Calculated properties

r²SCAN+rVV10 gives H2 adsorbed on a full inhibitor layer of acetic acid (bound by AcOH + OH* → C2H3O2* + H2O; 0.7 per nm²) on methylated a-SiO₂ slab modeling SiOCH, bearing 2.8 Si-CH₃ groups and 1.4 OH groups per nm² (1.45 nm² periodic slab model) (remark: one patch of a glass that a learned potential made; the slab may have a lower form) a closest H···O contact, H of the molecule to O of the surface of 2.69 Å and a net Bader charge on the adsorbed molecule of 0.00 e.